| Formula | System | Functional | Remark | Result |
|---|---|---|---|---|
| gaseous [Mo(OH)5]2 | - | ωB97M(2)//PBE0-D3(BJ) | a ground state's spin is unsure | energy of the broken-symmetry singlet relative to the triplet 0.1 kJ/mol |
| MoO2F2* → MoO2F* + F* on Mo(321) | - | harmonic transition-state theory on rev-vdW-DF2 | this method missed its lab check on barriers; it probably has a faster way to split | log10 of the forward rate constant in s⁻¹ (200 °C) 8.7; log10 of the forward rate constant in s⁻¹ (300 °C) 9.5; log10 of the forward rate constant in s⁻¹ (400 °C) 10.0; log10 of the backward rate constant in s⁻¹ (300 °C, per site at unit coverages) 3.1; log10 of the reaction probability per collision from the gas (300 °C) 0.0 |
| amorphous Al2O3 with 7.2×10¹⁴ OH/cm² | reaction O-H* + SiH2Cl2 → O-SiH2Cl* + HCl, 1.11 nm² cell | r²SCAN+rVV10 | one patch of a glass that a learned potential made; other bonds change too; the saddle covers only part of the step; the slab has a lower form | Bader charge of the reacting O atom at the transition state -1.55 e; Bader charge of the reacting H atom at the transition state 0.64 e; Bader charge of the reacting Si atom at the transition state 2.94 e; Bader charge of the reacting Cl atom at the transition state -0.77 e |
| AlMe2Cl adsorbed on hydroxylated tetragonal SrTiO3(001), SrO-ended, with 3.3 OH that bridge two Sr and 3.3 lattice OH per nm² | coverage 0.83 per nm², intact | RPBE-D3//r²SCAN+rVV10 | not checked against measurements; partly dissociated, with a bond stretched by over 18%; the real surface's reconstruction is left out; counts from the monomer, though the vapour can be largely dimers; the surface is metastable, as it has a lower form | adsorption energy (negative if bound) -2.59 eV |
| gas-phase DEA reaction TiF3Cl + e⁻ → TiF3⁻ + Cl | - | ωB97M-V//ωB97X-D3(BJ) | not checked against measurements | thermochemical threshold energy at 0 K 2.83 eV |
| wurtzite Al0.67Sc0.33N with Ti on 12.5% of the cation sites and compensating vacancies on 4.17% of the cation sites | stress-free, one quasi-random Al24Sc16Ti6N48 cell | r²SCAN+rVV10 | - | static permittivity perpendicular to c (at fixed strain) 10.70; static permittivity along c (at fixed strain) 20.15 |
| clean Si(111)-2×2 with adatoms | band of the rock of BH3 bonded to Si (2 modes per cell) at the reacting site after the step B2H6(g) → BH3* + BH3(g) (at an adatom and the nearest rest atom (bare Si and bare Si)), 1.5 nm² cell | rev-vdW-DF2 | not checked against measurements; the product may have lower forms | infrared intensity (per cell, field normal to the surface) 0.0 km/mol |
| amorphous In-Ga oxide (In:Ga = 1:2) | O atom (bonded to 1 In and 2 Ga; 3.44 Å from the defect) at interstitial H (charge -1; as a hydroxyl; nearest metals Ga at 2.4 Å, In at 2.5 Å, In at 2.8 Å, Ga at 2.9 Å and Ga at 3.0 Å) | DFT-r2SCAN | not checked against measurements; a learned potential made the glass; it may ionize in a larger cell; metals trap two of the electrons, and in HSE06 such forms are almost never as stable as charge +1; without the cell's charged background, about 0.2 eV higher per unit of positive charge; with the core hole its sign may differ | initial-state O 1s binding-energy shift (relative to its element's mean in the defect-free film) -0.02 eV; initial-state O 1s binding-energy shift (relative to the same atom without the defect) 0.18 eV |
| overall reaction TaCl5(g) + (9/2) Si2H6(g) = TaSi2(s) + (5/2) SiCl2(g) + (9/2) H2(g) + (9/2) SiH4(g) | - | optB88-vdW//rev-vdW-DF2 | this method missed its lab check, putting depositions too far uphill | electronic reaction energy 1.71 eV; reaction free energy with each gas at 1 bar (200 °C) -1.87 eV; reaction free energy with each gas at 1 bar (300 °C) -2.54 eV; reaction free energy with each gas at 1 bar (400 °C) -3.20 eV |
| surface reaction CH2OH* → HCHO* + H* on the Si-terminated MnP-type RhSi(011) surface (axes b < a < c) | - | harmonic transition-state theory on RPBE//rev-vdW-DF2 | - | log10 of the forward rate constant in s⁻¹ (200 °C) 4.2; log10 of the forward rate constant in s⁻¹ (300 °C) 5.5; log10 of the forward rate constant in s⁻¹ (400 °C) 6.4; log10 of the backward rate constant in s⁻¹ (300 °C, per site at unit coverages) 3.9 |
| gaseous HfEtCl3 | name: trichloro(ethyl)hafnium | ωB97M-V without VV10//ωB97X-D3(BJ) | not checked against measurements | mean static electronic polarizability 15.8 Å³ |
| amorphous Ta2O5 with 4.7×10¹⁴ OH/cm² | reaction Ru(tmm)(CO)3 → Ru(tmm)(CO)2* + CO (Ru(tmm)(CO)3 = tricarbonyl(trimethylenemethane)ruthenium) at a full inhibitor layer of ethanol (bound by EtOH + OH* → C2H5O* + H2O; 4.7 per nm²), 1.27 nm² cell | HSE06-D3(BJ)//r²SCAN+rVV10 | not checked against measurements; a surface atom is drawn up, over an unknown barrier; from a constrained structure, not a true saddle; one patch of a glass that a learned potential made; the slab has a lower form | transition-state energy (relative to the separated reactants) 3.23 eV; activation barrier (from the adsorbed state) 3.77 eV; shift of the transition-state energy by the inhibitor (inhibited less uninhibited surface, each at its best site) 2.58 eV |
| 4H-SiC | Cu interstitial defect (Cu_{i}), 4H polytype, charge +1, no free-carrier scattering, 1e20 defects/cm³, averaged over directions | r²SCAN + T-matrix and Boltzmann transport | this method missed its lab check on dopants that give free carriers; the defect's scattering is probably a little low | reduction of the lattice thermal conductivity at 300 K 57 %; added thermal resistivity at 300 K 3.1 m K/kW |
| gas-phase reaction HfCl3(NMe2) → HfCl2(NMe2) + Cl | - | a collision-limit estimate on ωB97M-V//PBE0-D3(BJ) | not checked against measurements | log10 of an upper bound on the high-pressure rate constant in s⁻¹ (200 °C) -40.0; log10 of an upper bound on the high-pressure rate constant in s⁻¹ (300 °C) -30.1; log10 of an upper bound on the high-pressure rate constant in s⁻¹ (400 °C) -23.1 |
| monoclinic HfO2 | Ni incorporated on the Hf sublattice (NiHf), charge +1, spin 1/2, about C1 symmetry, nucleus: O with 1 Ni at 1.85 Å and 2 Hf at 2.10 to 2.14 Å, 2.55 Å from the atom with the most spin | DD-PBE0 on HSE06 geometries | a lower, rearranged state exists; the ground state is unsure | isotropic ¹⁷O hyperfine coupling a -8.32 MHz; axial ¹⁷O hyperfine coupling b (A∥ = a + 2b) -7.72 MHz; quadrupole coupling eQVzz/h of ¹⁷O -8.24 MHz; net spin on the atom (in its Voronoi cell) 0.038 electrons |
| bond cleavage in Mo(NH)Cl4* yielding Mo(NH)Cl3* and Cl* on the Mo/N-terminated (001) facet of β-phase Mo2N | - | rev-vdW-DF2 | - | Mo-Cl distance in the transition state (breaking bond) 3.15 Å; magnitude of the transition state's imaginary frequency (rigid slab) 83 cm-1; net Bader charge on the adsorbate in the transition state -1.49 e; zero-point correction to the forward barrier -0.02 eV |